Computed values

[PBEsol] antipolar orthorhombic Pbca Hf₀.₅Zr₀.₅O₂ with an erbium cation fraction of 6.25% and a compensating oxygen-vacancy concentration of 1.56% of O sites, on a (111) polar-phase template at -2% epitaxial strain, in its own energetically favored orientation, one Hf₁₅Zr₁₅Er₂O₆₃ quasirandom configuration (remark: not checked against measurements): shortest edge of the pseudocubic cell = 4.987 Å, middle edge of the pseudocubic cell = 5.052 Å, longest edge of the pseudocubic cell = 5.206 Å
[PBEsol] antipolar orthorhombic (Pbca) HfO2 with Sc on 6.25% of the cation sites and compensating vacancies on 1.56% of the O sites, clamped to the polar phase's (111) plane at -3% biaxial strain, in its own lowest orientation, one quasi-random Hf30Sc2O63 cell (remark: not checked against measurements): shortest edge of the pseudocubic cell = 4.946 Å, middle edge of the pseudocubic cell = 5.008 Å, longest edge of the pseudocubic cell = 5.160 Å
[r2SCAN+rVV10] tetragonal HfO₂:Mg,Nb (P42/nmc, 3.12% Mg and 6.25% Nb relative to all cations), zero pressure, one Hf₂₉Nb₂MgO₆₄ SQS (remark: not checked against measurements): shortest edge of the pseudocubic cell = 5.040 Å, middle edge of the pseudocubic cell = 5.043 Å, longest edge of the pseudocubic cell = 5.185 Å
[PBEsol] antipolar Pbca Hf₀.₅Zr₀.₅O₂ co-doped with 3.12% Y on the cation sublattice and 1.56% F on the anion sublattice, zero pressure, one Zr₁₆Hf₁₅YO₆₃F SQS (remark: not checked against measurements): shortest edge of the pseudocubic cell = 5.017 Å, middle edge of the pseudocubic cell = 5.072 Å, longest edge of the pseudocubic cell = 5.240 Å
[r2SCAN+rVV10] antipolar orthorhombic (Pbca) HfO2 with Y on 6.25% of the cation sites and Nb on 6.25% of the cation sites, clamped to the polar phase's (001) plane at -2% biaxial strain, in its own lowest orientation, one quasi-random Hf28Y2Nb2O64 cell (remark: not checked against measurements): shortest edge of the pseudocubic cell = 4.930 Å, middle edge of the pseudocubic cell = 5.135 Å, longest edge of the pseudocubic cell = 5.231 Å
[r²SCAN] antipolar orthorhombic (Pbca) HfO2 with Y on 6.25% of the cation sites and compensating vacancies on 1.56% of the O sites, clamped to the polar phase's (111) plane at 0% biaxial strain, in its own lowest orientation, one quasi-random Hf30Y2O63 cell (remark: not checked against measurements): shortest edge of the pseudocubic cell = 5.053 Å, middle edge of the pseudocubic cell = 5.085 Å, longest edge of the pseudocubic cell = 5.239 Å
[LDA] t-HfO₂:Lu (P42/nmc) with 6.25% Lu on the cation sublattice and 1.56% charge-compensating V_O on the O sublattice, on a (001) polar-phase template at -2% epitaxial strain, in its own energetically favored orientation, one Hf₃₀Lu₂O₆₃ quasirandom configuration (remark: not checked against measurements): shortest edge of the pseudocubic cell = 4.888 Å, middle edge of the pseudocubic cell = 5.056 Å, longest edge of the pseudocubic cell = 5.085 Å
[LDA] antipolar orthorhombic (Pbca) HfO2 with Ba on 3.12% of the cation sites and Mo on 3.12% of the cation sites, stress-free, one quasi-random Hf30BaMoO64 cell (remark: not checked against measurements): shortest edge of the pseudocubic cell = 4.969 Å, middle edge of the pseudocubic cell = 5.021 Å, longest edge of the pseudocubic cell = 5.191 Å
[PBEsol] tetragonal HfO₂:Ca,Ta (P42/nmc, 6.25% Ca and 12.5% Ta relative to all cations), zero pressure, one Hf₂₆Ta₄Ca₂O₆₄ SQS (remark: not checked against measurements; the tetragonal cell is distorted, and is tetragonal only on average): shortest edge of the pseudocubic cell = 5.054 Å, middle edge of the pseudocubic cell = 5.078 Å, longest edge of the pseudocubic cell = 5.261 Å
[r2SCAN+rVV10] polar Pca2₁ HfO₂ containing Al on 12.5% of cation sites together with compensating O-site vacancies on 3.12% of O sites, on a (111) polar-phase template at -2% epitaxial strain, in its own energetically favored orientation, one Hf₂₈Al₄O₆₂ quasirandom configuration (remark: not checked against measurements): shortest edge of the pseudocubic cell = 4.936 Å, middle edge of the pseudocubic cell = 4.985 Å, longest edge of the pseudocubic cell = 5.194 Å
[LDA] ZrO₂:(La,Ta) in the polar Pca2₁ phase, on 6.25% and 6.25% of cation sites respectively, on a (001) polar-phase template at +2% epitaxial strain, in its own energetically favored orientation, one Zr₂₈La₂Ta₂O₆₄ quasirandom configuration (remark: not checked against measurements): shortest edge of the pseudocubic cell = 4.979 Å, middle edge of the pseudocubic cell = 5.153 Å, longest edge of the pseudocubic cell = 5.335 Å
[r²SCAN] HfO₂ in the orthorhombic Pbcn structure with 6.25% Al and 6.25% Nb substitution on the cation sublattice, on a (001) polar-phase template at -2% epitaxial strain, in its own energetically favored orientation, one Hf₂₈Al₂Nb₂O₆₄ quasirandom configuration (remark: not checked against measurements): shortest edge of the pseudocubic cell = 4.891 Å, middle edge of the pseudocubic cell = 5.152 Å, longest edge of the pseudocubic cell = 5.694 Å
[HSE06] m-HfO₂ (space group P21/c) with substitutional La at 3.12% of cation sites and H at 1.56% of anion sites, zero pressure, one Hf₃₁LaO₆₃H SQS (remark: not checked against measurements): shortest edge of the pseudocubic cell = 5.145 Å, middle edge of the pseudocubic cell = 5.187 Å, longest edge of the pseudocubic cell = 5.313 Å
[PBEsol] Hf₀.₂₅Zr₀.₇₅O₂ + 6.25 at.% Ti (cation basis), orthorhombic Pbca, antipolar, zero pressure, one Zr₂₃Hf₇Ti₂O₆₄ SQS (remark: not checked against measurements): shortest edge of the pseudocubic cell = 4.994 Å, middle edge of the pseudocubic cell = 5.050 Å, longest edge of the pseudocubic cell = 5.224 Å
[HSE06] monoclinic (P21/c) Hf0.5Zr0.5O2 with Ta on 12.5% of the cation sites and N on 6.25% of the anion sites, stress-free, one quasi-random Hf14Zr14Ta4O60N4 cell (remark: not checked against measurements): shortest edge of the pseudocubic cell = 5.118 Å, middle edge of the pseudocubic cell = 5.162 Å, longest edge of the pseudocubic cell = 5.302 Å
[r2SCAN+rVV10] 6.25 cat.% Al-doped tetragonal (P42/nmc) ZrO₂ with charge-compensating vacancies on 1.56% of the oxygen sites and the dopants filling consecutive cation planes perpendicular to the c axis of the polar phase, variable-cell relaxation to zero stress, Zr₃₀Al₂O₆₃ supercell (remark: not checked against measurements): shortest edge of the pseudocubic cell = 5.063 Å, middle edge of the pseudocubic cell = 5.069 Å, longest edge of the pseudocubic cell = 5.184 Å
[PBEsol] antipolar orthorhombic Pbca ZrO₂ with a strontium cation fraction of 6.25% and a compensating oxygen-vacancy concentration of 3.12% of O sites, on a (001) polar-phase template at 0% epitaxial strain, in its own energetically favored orientation, one Zr₃₀Sr₂O₆₂ quasirandom configuration (remark: not checked against measurements): shortest edge of the pseudocubic cell = 5.056 Å, middle edge of the pseudocubic cell = 5.137 Å, longest edge of the pseudocubic cell = 5.279 Å
[r2SCAN+rVV10] Hf₀.₅Zr₀.₅O₂:(La,Ta) in the polar Pca2₁ phase, on 6.25% and 6.25% of cation sites respectively, on a (001) polar-phase template at -2% epitaxial strain, in its own energetically favored orientation, one Hf₁₄Zr₁₄La₂Ta₂O₆₄ quasirandom configuration (remark: not checked against measurements): shortest edge of the pseudocubic cell = 4.977 Å, middle edge of the pseudocubic cell = 5.167 Å, longest edge of the pseudocubic cell = 5.294 Å
[LDA] Hf₀.₅Zr₀.₅O₂ in the antipolar Pbca structure, dual-substituted on the cation sublattice with 3.12% Ba and 3.12% W, zero pressure, one Hf₁₅Zr₁₅BaWO₆₄ SQS (remark: not checked against measurements): shortest edge of the pseudocubic cell = 4.987 Å, middle edge of the pseudocubic cell = 5.035 Å, longest edge of the pseudocubic cell = 5.207 Å
[HSE06] monoclinic (P21/c) HfO2 with Mg on 3.12% of the cation sites, compensating vacancies on 1.56% of the O sites and uncompensated vacancies on 1.56% of the O sites, stress-free, one quasi-random Hf31MgO62 cell (remark: not checked against measurements): shortest edge of the pseudocubic cell = 5.128 Å, middle edge of the pseudocubic cell = 5.164 Å, longest edge of the pseudocubic cell = 5.294 Å
[r2SCAN+rVV10] orthorhombic antipolar polymorph of ZrO₂ with Pbca symmetry, film constrained in plane to the (011) net of the polar phase, biaxially strained by +3%, in its own energetically favored orientation (remark: not checked against measurements): shortest edge of the pseudocubic cell = 5.038 Å, middle edge of the pseudocubic cell = 5.114 Å, longest edge of the pseudocubic cell = 5.429 Å
[r2SCAN+rVV10] antipolar orthorhombic Pbca HfO₂ with a lanthanum cation fraction of 12.5% and a compensating oxygen-vacancy concentration of 3.12% of O sites, on a (001) polar-phase template at +2% epitaxial strain, in its own energetically favored orientation, one Hf₂₈La₄O₆₂ quasirandom configuration (remark: not checked against measurements): shortest edge of the pseudocubic cell = 4.994 Å, middle edge of the pseudocubic cell = 5.196 Å, longest edge of the pseudocubic cell = 5.374 Å
[r²SCAN] antipolar Pbca ZrO₂ co-doped with 3.12% La on the cation sublattice and 1.56% H on the anion sublattice, zero pressure, one Zr₃₁LaO₆₃H SQS (remark: not checked against measurements): shortest edge of the pseudocubic cell = 5.063 Å, middle edge of the pseudocubic cell = 5.117 Å, longest edge of the pseudocubic cell = 5.279 Å
[LDA] antipolar Pbca ZrO₂ co-doped with 6.25% La on the cation sublattice and 3.12% H on the anion sublattice, zero pressure, one Zr₃₀La₂O₆₂H₂ SQS (remark: not checked against measurements): shortest edge of the pseudocubic cell = 5.018 Å, middle edge of the pseudocubic cell = 5.067 Å, longest edge of the pseudocubic cell = 5.230 Å